Within ωB97M-V/SMD//B3LYP-D4, aqueous-phase scission of the tungsten–oxygen bond in WO2(OH)-OWO2OH (a molecular model for WO3) by H3PO4 (3 added explicit waters, c(etchant) = 1 mol/L, via initial addition of the new group to the metal) (remark: this method missed its lab check; no saddle was found, so a constrained structure stands in for it; includes the metal's uptake of water; the metal may hold too few waters; forms with a further bridge, which can be much lower, were left out) is found to have an electronic energy of TS3 (W-O bond cleavage) relative to the separated reactants of -60.8 kJ mol⁻¹.
Within ωB97M-V/SMD//B3LYP-D4, Si–Si bond cleavage in the SiGe cluster model Si(GeH3)2(OH)-SiH3 by HF2⁻ in aqueous solution (3 additional explicit H₂O, etchant at 1 mol L⁻¹, associative reaction path) (remark: this method missed its lab check; the vibrations don't confirm a saddle) is found to have an electronic energy of the hydrogen-transfer transition state (TS3) referenced to the infinitely separated reactants of 11.5 kJ mol⁻¹.
the breaking of the Si-N bond of the SiN_x model cluster Si(NHSiH3)(OH)2-NHSiH3 by the HF/H3O⁺ pair in water (3 extra explicit H2O, [preassociated etchant] = 1 M, associative mechanism) was studied in ωB97M-V/SMD//B3LYP-D4 (remark: this method missed its lab check; no saddle was found, so a constrained structure stands in for it), where its electronic energy of TS3 (Si-N bond cleavage) relative to the separated reactants equals -80.1 kJ mol⁻¹.
Nb–N bond cleavage in NbO(OH)2-NHNbO(OH)2 (a cluster model of an oxidized niobium nitride surface) by HF2⁻ in aqueous solution (3 added explicit waters, c(etchant) = 1 mol/L, via initial addition of the new group to the metal) was studied in ωB97M-V/SMD//B3LYP-D4 (remark: this method missed its lab check; no saddle was found, so a constrained structure stands in for it; includes the metal's uptake of water; the metal may hold too few waters; forms with a further bridge, which can be much lower, were left out), where its electronic energy of TS3 (Nb-N bond cleavage) relative to the separated reactants equals -160.5 kJ mol⁻¹.
the aqueous cleavage of the Si-N bond of Si(OH)F2-NHSiH3 (a cluster model of silicon nitride) by HF with H3O⁺ (3 further explicit waters, etchant at 1 mol/L, its parts already together, associative path) was studied in ωB97M-V/SMD//B3LYP-D4 (remark: this method missed its lab check; no saddle was found, so a constrained structure stands in for it), where its electronic energy of TS3 (Si-N bond cleavage) relative to the separated reactants equals -66.2 kJ mol⁻¹.
Within ωB97M-V/SMD//B3LYP-D4, the aqueous Si(NHSiH3)(OSiH3)(OH)-OSiH3 + HF reaction (Si–O cleavage, silicon oxynitride cluster model) (3 additional explicit H₂O, etchant at 1 mol L⁻¹, associative reaction path) (remark: this method missed its lab check) is found to have an electronic energy of TS3 (Si-O bond cleavage) relative to the separated reactants of -30.1 kJ mol⁻¹ and a product complex (PC) electronic energy relative to infinitely separated reactants of -42.8 kJ mol⁻¹.
the aqueous cleavage of the Si-O bond of Si(CH3)(OH)2-OH (a cluster model of a low-k organosilicate) by HF2⁻ (3 further explicit waters, etchant at 1 mol/L, associative path) was studied in ωB97M-V/SMD//B3LYP-D4 (remark: this method missed its lab check), where its electronic energy of TS3 (Si-O bond cleavage) relative to the separated reactants equals -33.2 kJ mol⁻¹ and its product complex (PC) electronic energy relative to infinitely separated reactants equals -65.9 kJ mol⁻¹.
aqueous-phase scission of the tungsten–oxygen bond in WO2(OH)-OWO2OH (a molecular model for WO3) by HCl (extra explicit H2O: 3, etchant: 1 mol/L, preassociated, pathway: metal binds incoming ligand first) was studied in ωB97M-V/SMD//B3LYP-D4 (remark: this method missed its lab check; no saddle was found, so a constrained structure stands in for it; includes the metal's uptake of water; the metal may hold too few waters; forms with a further bridge, which can be much lower, were left out), where its electronic energy of TS3 (W-O bond cleavage) relative to the separated reactants equals -64.7 kJ mol⁻¹.
Within ωB97M-V/SMD//B3LYP-D4, the aqueous cleavage of the Si-N bond of Si(OH)2-NH in the ring Si(OH)2NH(SiH2NH)3 (a cluster model of silicon nitride) by F⁻ (3 additional explicit H₂O, etchant at 1 mol L⁻¹, associative reaction path) (remark: this method missed its lab check) is found to have an electronic energy of transition state 3, where the silicon–nitrogen bond breaks and hydrogen is transferred, relative to infinitely separated reactants of 2.8 kJ mol⁻¹ and a product complex (PC) electronic energy relative to infinitely separated reactants of -66.8 kJ mol⁻¹.
Within ωB97M-V/SMD//B3LYP-D4, H3PO4-induced Sn–O bond scission in Sn(OH)3-OSi(OH)3 (a cluster representing tin silicate) in water (3 added explicit waters, c(etchant) = 1 mol/L, via initial addition of the new group to the metal) (remark: this method missed its lab check; the vibrations don't confirm a saddle; includes the metal's uptake of water; the metal may hold too few waters; forms with a further bridge, which can be much lower, were left out) is found to have an electronic energy of TS3 (Sn-O bond cleavage) relative to the separated reactants of -99.6 kJ mol⁻¹.
Within ωB97M-V/SMD//B3LYP-D4, the reaction SiH2(SiH3)-SiH3 + F⁻ (Si-Si cleavage, aqueous, Si cluster model) (1 further explicit water, etchant at 1 mol/L, associative path) (remark: this method missed its lab check; no saddle was found, so a constrained structure stands in for it; with so few waters the separated reactants lie too high, so the etchant seems too reactive) is found to have an electronic energy at the third saddle point (forming Si···O bond) with the separated reactants taken as zero of 21.3 kJ mol⁻¹.
the reaction of the AlN model cluster Al(OH)2(H2O)-NHAl(OH)2(H2O) with two molecules of HF in water that breaks the Al–N bond (extra explicit H2O: 3, etchant: 1 mol/L, preassociated, pathway: metal binds incoming ligand first) was studied in ωB97M-V/SMD//B3LYP-D4 (remark: this method missed its lab check; no saddle was found, so a constrained structure stands in for it; includes the metal's uptake of water; the metal may hold too few waters; forms with a further bridge, which can be much lower, were left out), where its electronic energy of TS3 (Al-N bond cleavage) relative to the separated reactants equals -127.7 kJ mol⁻¹.